DFT results

W9Al2Si in P4_2/mmc | r2SCAN meta-GGA | enthalpy of formation: -0.1 eV per atom
B4As2Cl4 in Fdd2 | r2SCAN+rVV10 | enthalpy of formation: -0.5 eV per atom
Hf6AlPb2 in P-62m | r2SCAN+rVV10 | enthalpy of formation: -0.2 eV per atom
Pd2SnPo in P-6m2 | r2SCAN meta-GGA | enthalpy of formation: -0.4 eV per atom